Calculated properties

* an O vacancy near the interface of monoclinic HfO2(001) on amorphous SiO2, 6.2 Å into the amorphous SiO2 from interface 2, at a site bonded to 2 Si: HISS (remark: one site in one model; a metastable level in HSE06; includes a wider rearrangement of the stack; the same calculation in HSE06 missed its lab check) transition level above valence band of monoclinic HfO2 (+1/0) 2.82 eV